Calculated properties

r2SCAN meta-GGA predicts that an O atom (bonded to 3 Ga; to 2 Ga and 1 Zn without the defect; 3.67 Å from the defect) at an O vacancy holding one H (charge -1; as H on metal; the missing O was bonded to 2 Ga and 2 Zn; nearest metals Ga at 1.8 Å, Zn at 2.1 Å, Zn at 2.1 Å, Ga at 2.4 Å and Ga at 3.3 Å) in Ga-Zn-O in the amorphous phase (Ga:Zn at. ratio 2:1) (remark: not checked against measurements; a learned potential made the glass; metals trap two of the electrons; includes a lasting rearrangement of the glass; without the cell's charged background, about 0.2 eV higher per unit of positive charge; with the core hole its sign may differ) has an initial-state chemical shift of the O 1s binding energy from its mean in the defect-free film of -0.41 eV and a ΔE_B(O 1s, initial state) with respect to the same site in the defect-free cell of -0.09 eV.